InGaAlAs3 (Pmm2), Ga_In[0] defect (site 2 of 2), relative to the pure elements, supercell of 24 atoms; PET-MAD-S 1.6 (machine-learned potential); defect formation energy: -0.06 eV
Mo2SSe3 (P3m1), Se_S[0] defect, relative to the pure elements, supercell of 24 atoms; PBE+D3(BJ); defect formation energy: 0.46 eV
GeSb2S4 (R3m), Ge_Sb[0] defect (site 2 of 2), relative to the pure elements, supercell of 28 atoms; rev-vdW-DF2; defect formation energy: -0.12 eV
In4P3As (R3m), neutral In vacancy (site 3 of 4), under +1% of biaxial strain in the (0001) plane ({111} on the underlying cubic axes), 32-atom cell, from the pure elements; PBEsol; defect formation energy: 3.95 eV
W2MoS4Se2 (Cm), Se_S[0] defect (site 1 of 4), relative to the pure elements, supercell of 27 atoms; PET-OMat-S+D3(BJ) (machine-learned potential); defect formation energy: 0.59 eV
Al4P3Sb (Cm), neutral P-on-Al antisite (site 4 of 4), 32-atom cell, from the pure elements; PET-OMAD-S+D3(BJ) (machine-learned potential); defect formation energy: 2.69 eV
GeSb2Se2Te2 (R3m), neutral Se vacancy (6-fold site), 28-atom cell, from the pure elements; SevenNet-0 (machine-learned potential) (remark: doubtful: it includes the strain energy of another functional's geometry); defect formation energy: 1.38 eV
Ca2Si3C (R32), neutral Ca vacancy (next to 4 C, 6 Ca and 10 Si), 24-atom cell, from the pure elements; LDA (remark: doubtful: it includes the strain energy of another functional's geometry); defect formation energy: 1.91 eV
SnSi5 (P21/m), V_Si[0] defect (site 1 of 5), supercell of 24 atoms, under tin-rich conditions; r2SCAN; defect formation energy: 2.73 eV
willemite-II Si3N4 (I-43d), V_N[0] defect, supercell of 28 atoms, under nitrogen-rich conditions; PET-OMat-S+D3(BJ) (machine-learned potential); defect formation energy: 4.80 eV
Ag2Ti3TeP6O24 (R3), V_P[0] defect (site 2 of 2), relative to the pure elements, supercell of 36 atoms; r2SCAN (remark: doubtful: it includes the strain energy of another functional's geometry); defect formation energy: 13.09 eV
Mn2Co21B6 (Fm-3m), Mn_Co[0] defect (14-fold site), relative to the pure elements, supercell of 29 atoms; MACE-MPA-0 (machine-learned potential); defect formation energy: -0.01 eV
CaMg3O8 (R-3), Ca_Mg[0] defect, relative to the pure elements, supercell of 24 atoms; LDA; defect formation energy: -0.33 eV
MnFe2Ge (R-3m), neutral Ge-on-Mn antisite, 32-atom cell, from the pure elements; PBE (remark: doubtful); defect formation energy: 0.40 eV
C5Si (P3m1), V_C[0] defect (site 1 of 5), Si-rich limit, 54-atom supercell under +0.75% (0001) biaxial strain ({111} of the parent cubic lattice); PBE+D3(BJ) (remark: doubtful: it includes the strain energy of another functional's geometry); defect formation energy: 0.78 eV
LiCdGa2 (P2/m), Ga_Cd[0] defect (site 2 of 2), relative to the pure elements, supercell of 24 atoms; MACE-MPA-0 (machine-learned potential); defect formation energy: -0.02 eV